DFT results

Calculations on the gas-phase dissociation TaMeCl2⁺ → TaMeCl⁺ + Cl with ωB97M-V//ωB97X-D3(BJ) (remark: not checked against measurements) yield a fragmentation energy at 0 K of 4.97 eV. Calculations on the gas-phase dissociation Htfac⁻ → tfac + H⁻ (parent molecule: trifluoroacetylacetone (enol), tfac: the neutral radical of the trifluoroacetylacetonato ligand) with ωB97M-V//ωB97X-D3(BJ) (remark: not checked against measurements) yield a fragmentation energy at 0 K of 4.07 eV. With ωB97M-V//ωB97X-D3(BJ), we obtain for cleavage of free NbCl5(OH2)⁺ into NbCl4(OH2) and Cl with the charge retained on the Cl fragment (remark: not checked against measurements) a fragmentation energy at 0 K of 5.95 eV. Calculations on the gas-phase dissociation CoCl2(OH2)⁻ (in loosely held pieces) → CoCl2⁻ + H2O with ωB97M-V//ωB97X-D3(BJ) (remark: not checked against measurements) yield a fragmentation energy at 0 K of 0.35 eV. With ωB97M-V//ωB97X-D3(BJ), we obtain for the unimolecular decomposition of the free ScCl3(PH3) cation to Cl + ScCl2(PH3)⁺ (remark: not checked against measurements) a fragmentation energy at 0 K of 1.52 eV. With ωB97M-V//ωB97X-D3(BJ), we obtain for the gas-phase reaction BOI⁻ → BI⁻ + O (remark: not checked against measurements) a fragmentation energy at 0 K of 8.68 eV. Calculations on the gas-phase reaction WH2Cl4⁻ → WH2Cl3⁻ + Cl with ωB97M-V//ωB97X-D3(BJ) (remark: not checked against measurements) yield a fragmentation energy at 0 K of 3.72 eV. With ωB97M-V//ωB97X-D3(BJ), we obtain for the gas-phase dissociation dmae⁻ → CH2NMe2⁻ + HCHO (parent molecule: 2-dimethylaminoethoxyl radical) (remark: not checked against measurements) a fragmentation energy at 0 K of 2.25 eV. Calculations on the gas-phase dissociation GeEt⁺ → Ge⁺ + C2H5 with ωB97M-V//ωB97X-D3(BJ) (remark: not checked against measurements) yield a fragmentation energy at 0 K of 3.33 eV. With ωB97M-V//ωB97X-D3(BJ), we obtain for the reaction Mo(C6H6)(CO)⁺(g) → Mo(C6H6)⁺(g) + CO(g) (remark: not checked against measurements; far from the other functionals) a fragmentation energy at 0 K of 1.40 eV. With ωB97M-V//ωB97X-D3(BJ), we obtain for the breakup of the free Hf(CF3)Cl3⁻ ion into separated HfCl3 and CF3⁻ fragments (remark: not checked against measurements) a fragmentation energy at 0 K of 2.99 eV. With ωB97M-V//ωB97X-D3(BJ), we obtain for the gas-phase reaction SO2Br⁻ → SO2⁻ + Br (remark: not checked against measurements) a fragmentation energy at 0 K of 2.93 eV. Calculations on the gas-phase dissociation Ni(CO)2(CNMe)⁺ → Ni(CO)2⁺ + CNMe (CNMe: methyl isocyanide) with ωB97M-V//ωB97X-D3(BJ) (remark: not checked against measurements; far from the other functionals; the double hybrid and the other functionals disagree) yield a fragmentation energy at 0 K of 2.13 eV. Calculations on the gas-phase dissociation Ga(C5Me5)Me⁻ (rearranged) → GaMe + C5Me5⁻ with ωB97M-V//ωB97X-D3(BJ) (remark: not checked against measurements) yield a fragmentation energy at 0 K of 1.23 eV. Calculations on the gas-phase dissociation SbH2(tBu)⁺ → SbH2⁺ + tBu with ωB97M-V//ωB97X-D3(BJ) (remark: not checked against measurements) yield a fragmentation energy at 0 K of 2.49 eV. With ωB97M-V//ωB97X-D3(BJ), we obtain for the unimolecular decomposition of the free TaF4(NCO) cation to F + TaF3(NCO)⁺ (remark: not checked against measurements) a fragmentation energy at 0 K of 2.23 eV. With ωB97M-V//ωB97X-D3(BJ), we obtain for the gas-phase reaction AlClBr⁻ → AlCl + Br⁻ (remark: not checked against measurements) a fragmentation energy at 0 K of 1.38 eV. Calculations on the gas-phase dissociation InMe(SH)⁺ → InMe + SH⁺ with ωB97M-V//ωB97X-D3(BJ) (remark: not checked against measurements) yield a fragmentation energy at 0 K of 5.70 eV. Calculations on the gas-phase reaction AlBrI⁻ → AlBr + I⁻ with ωB97M-V//ωB97X-D3(BJ) (remark: not checked against measurements) yield a fragmentation energy at 0 K of 1.12 eV. Calculations on the gas-phase dissociation Hf(tBu)Cl3⁺ → Hf(tBu)Cl2 + Cl⁺ with ωB97M-V//ωB97X-D3(BJ) (remark: not checked against measurements) yield a fragmentation energy at 0 K of 10.21 eV. Calculations on the gas-phase dissociation HfOCl2⁻ → HfCl2⁻ + O with ωB97M-V//ωB97X-D3(BJ) (remark: not checked against measurements) yield a fragmentation energy at 0 K of 7.91 eV. Calculations on the gas-phase dissociation SnH3Ph⁺ → SnH3 + Ph⁺ with ωB97M-V//ωB97X-D3(BJ) (remark: not checked against measurements) yield a fragmentation energy at 0 K of 2.55 eV. With ωB97M-V//ωB97X-D3(BJ), we obtain for the gas-phase dissociation WClBr3⁻ → WClBr2⁻ + Br (remark: not checked against measurements) a fragmentation energy at 0 K of 3.52 eV. Calculations on the gas-phase dissociation AlH(NEtMe)⁻ → AlH⁻ + NEtMe with ωB97M-V//ωB97X-D3(BJ) (remark: not checked against measurements) yield a fragmentation energy at 0 K of 3.37 eV.